Computed values

We ran PBEsol on the (010) surface of TaAsO in P21/c (8.4 Å film) and found that its surface energy is 1.04 J/m2.
We ran PET-MAD-S 1.6 (machine-learned potential) on ScGaN2 in P2/m and found that its energy of formation is -1.18 eV/atom.
We ran PET-OMat-S (machine-learned potential) on neutral As_{In} in orthorhombic In2GaAlAs4 in Pmm2, no. 25 (vs. pure elements, 32 atoms/cell) and found that its defect formation energy is 1.45 eV.
We ran PBEsol on a (100)-oriented slab of TiO2 (~9 Å thick, outermost O replaced by S) and found that its ionization energy is 6.30 eV.
We ran revPBE on a 2D form of Sb4SeSTe4 (remark: doubtful: it includes the strain energy of another functional's geometry) and found that its energy of mixing from Sb2SeTe2 and Sb2STe2 as such sheets is -0.791 meV/atom.
When In substituting for Zn (site 3 of 3) in Zn6Te5Se in P31m (5.56% In) is calculated with r2SCAN (remark: doubtful: the cell may not be fully relaxed), the mean distance from the doped site to its 4 nearest neighbours is 2.835 Å.
When cubic Al4Sb3As in P-43m, no. 215 is calculated with PBEsol (remark: doubtful), the Poisson's ratio (Hill average) is 0.273.
We ran LDA on the (001) facet of B20 MnSi (film 6.7 angstroms in thickness) and found that its work function is 4.41 eV.